Computed values

## zinc-blende ZnSe [F-43m], Nb on Zn's site
hybrid DFT (HSE06) results
distance from the Nb atom to its nearest neighbour, Se (charge +3): 2.40 Å
displacement of the Nb atom from the lattice site (charge +3): 0.07 Å
distance from the Nb atom to its nearest neighbour, Se (charge +1): 2.54 Å
displacement of the Nb atom from the lattice site (charge +1): 0.06 Å

## MgZn7Se8 [F-43m], Nb on Mg's site, an ordered alloy
DFT (r2SCAN) results
distance from the Nb atom to its nearest neighbour, Se (charge 0): 2.55 Å
displacement of the Nb atom from the lattice site (charge 0): 0.31 Å